{"formula": "BiSbSe3", "case": "sheet, two layers, parallel, Se over a deeper Se", "xc": "HSE06", "computed bandgap energy [eV]": 0.69}
{"formula": "monoclinic Mo1 Nb2 S2 Se6 W1", "sg": "Pm", "case": "2 + 2 superlattice", "xc": "r2SCAN", "computed bandgap energy [eV]": 0.00}